DFT results

According to HSE, a copper atom occupying a gallium lattice site (CuGa) in wurtzite gallium mononitride (P6₃mc) (charge -1, spin 1/2, about Cs symmetry, nucleus: Ga with 4 N at 1.92 to 1.96 Å, 3.17 Å from the atom with the most spin, mean of 3 alike) has an e²qQ/h for ⁶⁹Ga of -10.8 MHz, a nuclear quadrupole coupling asymmetry η of 0.18, an atomic spin population (Voronoi partitioning) of 0.004 electrons, a N_s↑ − N_s↓ in the atom's PAW sphere of 0.001 electrons, a site-projected net spin of p character (PAW sphere) of 0.002 electrons and a d-projected spin magnetization within the atom's PAW sphere of 0.001 electrons.
According to PBEsol on HSE06 geometries, an indium monovacancy paired with a tungsten atom occupying an indium lattice site (VIn–WIn) in monoclinic indium gallium zinc oxide (P2/m) (Ga and Zn ordered in rows, charge +1, spin 1/2, on the In site with 6 O at a mean 2.19 Å and the In site with 6 O at a mean 2.19 Å, about C1 symmetry, nucleus: Ga with 5 O at 1.87 to 2.16 Å, 4.78 Å from the atom with the most spin) has an e²qQ/h for ⁶⁹Ga of 6.84 MHz and an atomic spin population (Voronoi partitioning) of -0.001 electrons.
At the DD-PBE0 on HSE06 geometries level, a manganese atom occupying a gallium lattice site (MnGa) in β-gallium sesquioxide (C2/m) (charge 0, spin 2, on the Ga site with 6 O at a mean 2.00 Å, about C1 symmetry, nucleus: Ga with 4 O at 1.81 to 1.87 Å, 3.35 Å from the atom with the most spin) shows an e²qQ/h for ⁶⁹Ga of -17.2 MHz and an atomic spin population (Voronoi partitioning) of 0.004 electrons.